Computed values

When CaNi4In (F-43m) is calculated with r²SCAN, the B_0 is 126 GPa.
We ran r²SCAN on LaFeGa3 (Pm-3m) and found that its B_0 is 78 GPa.
We ran r2SCAN+rVV10 on stannite Ag2CdSnSe4 and found that its B_0 is 53 GPa.
When AuGaAl (P4/nmm) is calculated with r²SCAN, the B_0 is 101 GPa.
We ran r²SCAN on HfRhIrIn (I-4m2) and found that its B_0 is 205 GPa.
When Ti3O3N2 (Cmc21) is calculated with r²SCAN, the B_0 is 199 GPa.
When Ca4Zn3Si (Pmm2) is calculated with r²SCAN, the B_0 is 39 GPa.
When Mo2B3 (Cmcm) is calculated with r²SCAN, the B_0 is 319 GPa.
We ran r²SCAN on Rh9Ir2Zn (P4/mmm) and found that its B_0 is 277 GPa.
We ran r2SCAN+rVV10 on SrCaTe4 (P4/nbm) and found that its B_0 is 39 GPa.
When YSc2Te (Cmcm) is calculated with r2SCAN+rVV10, the B_0 is 68 GPa.
When Sr3YIr8 (R3m) is calculated with r²SCAN, the B_0 is 171 GPa.